Computed values

When MoNbW4Ge4Si8 (space group #38) is calculated with rSCAN, the average DOS within approximately ±0.4 eV of the Fermi level is 0.218 states/eV per atom and the excess enthalpy over a mechanical mixture of Fmm2 W2MoGe2Si4 and Fmm2 W2NbGe2Si4 is 1.942 meV per atom. We ran LDA on ordered TiW0.5Mo0.5Se4 (space group #44) and found that its average DOS within approximately ±0.4 eV of the Fermi level is 0.325 states/eV per atom.